We ran BEEF-vdW on rev-vdW-DF2 geometries on an ordered monolayer of the sulfonic acid C8H18O3S (R-SO3H → RSO3* + H*, R = octyl, H* on a surface anion) on uncovered (0001) surface of the hexagonal phase of La2O3 (coverage 4.99 molecules nm⁻², 2 per surface cell) (remark: not checked against measurements; includes a rearrangement of the surface) and found that its monolayer formation energy per molecule from the uncoated substrate and the vapor (negative values favorable) is -1.67 eV.
We ran rev-vdW-DF2 on an ordered monolayer of the thiol C12H26S (R-SH → RS* + H*, R = dodecyl, H* on a surface anion) on bare tetragonal SrTiO3(001), SrO-ended (coverage 3.3 molecules nm⁻², 1 per surface cell) (remark: not checked against measurements) and found that its monolayer formation energy per molecule from the uncoated substrate and the vapor (negative values favorable) is -2.22 eV and its ΔE_rxn per unit area (vs uncoated surface + gas, negative if exothermic) is -7.3 eV/nm².
We ran BEEF-vdW on rev-vdW-DF2 geometries on an ordered monolayer of the carboxylic acid C5H10O2 (R-COOH → RCOO* + H*, R = butyl, H* on a surface anion) on β-Ga2O3, clean (010) surface (coverage 2.91 molecules nm⁻², 2 per surface cell) (remark: not checked against measurements; the uncoated surface has a lower, rebuilt form) and found that its monolayer formation energy per molecule from the uncoated substrate and the vapor (negative values favorable) is -2.50 eV.
When an ordered monolayer of the phosphonic acid C12H24F3O3P (R-PO(OH)2 → RPO3H* + H*, R = 12,12,12-trifluorododecyl, H* on a surface anion) on bare (10-10) surface of GaN (coverage 4.06 molecules nm⁻², 2 per surface cell) is calculated with optB88-vdW on rev-vdW-DF2 geometries (remark: not checked against measurements; protons moved, so the layer isn't quite the equation's product), the monolayer formation energy per molecule from the uncoated substrate and the vapor (negative values favorable) is -5.79 eV.
We ran optB88-vdW on rev-vdW-DF2 geometries on an ordered monolayer of the carboxylic acid C13H23F3O2 (R-COOH → RCOO* + ½ H2, R = 12,12,12-trifluorododecyl) on unmodified platinum (111) (coverage 5 molecules nm⁻², 1 per surface cell) (remark: not checked against measurements) and found that its monolayer formation energy per molecule from the uncoated substrate and the vapor (negative values favorable) is -1.67 eV.
We ran BEEF-vdW on rev-vdW-DF2 geometries on an ordered monolayer of the carboxylic acid C7H6O2 (R-COOH → RCOO* + H*, R = phenyl, H* on a surface anion) on bare rutile SnO2(110) (3.11 molecules per nm², 2 per cell) (remark: not checked against measurements; sensitive to the slab's thickness) and found that its monolayer formation energy per molecule from the uncoated substrate and the vapor (negative values favorable) is -2.19 eV.
We ran rev-vdW-DF2 on an ordered monolayer of the amine C4H11N (R-NH2 → RNH2*, R = butyl) on unmodified nickel (111) (coverage 3.85 molecules nm⁻², 1 per surface cell) (remark: not checked against measurements) and found that its monolayer formation energy per molecule from the uncoated substrate and the vapor (negative values favorable) is -1.12 eV, its ΔE_rxn per unit area (vs uncoated surface + gas, negative if exothermic) is -4.3 eV/nm² and its WF of the uncoated surface is 5.37 eV.
When an ordered monolayer of the sulfonic acid C4H10O3S (R-SO3H → RSO3* + ½ H2, R = butyl) on bare (110) surface of RuAl (coverage 3.19 molecules nm⁻², 2 per surface cell) is calculated with BEEF-vdW on rev-vdW-DF2 geometries (remark: not checked against measurements; r2SCAN+rVV10's magnetism here may be an artefact), the monolayer formation energy per molecule from the uncoated substrate and the vapor (negative values favorable) is -1.44 eV and the WF of the uncoated surface is 4.91 eV.
We ran optB88-vdW on rev-vdW-DF2 geometries on an ordered monolayer of the phosphonic acid C7H9O3P (R-PO(OH)2 → RPO3H* + ½ H2, R = benzyl) on bare Al(111) (4.84 molecules per nm², 2 per cell) (remark: not checked against measurements; a thicker slab binds a little more weakly) and found that its monolayer formation energy per molecule from the uncoated substrate and the vapor (negative values favorable) is -2.97 eV.
We ran rev-vdW-DF2 on an ordered monolayer of the alkyne C20H38 (Si-H* + R-C≡CH → Si-CH=CHR*, R = octadecyl) on Si(110) surface whose outermost atoms are each bonded to one terminal H (coverage 3.19 molecules nm⁻², 2 per surface cell) (remark: not checked against measurements) and found that its monolayer formation energy per molecule from the uncoated substrate and the vapor (negative values favorable) is -3.51 eV and its ΔE_rxn per unit area (vs uncoated surface + gas, negative if exothermic) is -11.2 eV/nm².
We ran optB88-vdW on rev-vdW-DF2 geometries on an ordered monolayer of the sulfonic acid C8H18O3S (R-SO3H → RSO3* + H*, R = octyl, H* on a surface anion) on uncoated rutile-phase TiO2(110) (coverage 3.49 molecules nm⁻², 2 per surface cell) (remark: not checked against measurements; sensitive to the slab's thickness) and found that its monolayer formation energy per molecule from the uncoated substrate and the vapor (negative values favorable) is -2.91 eV.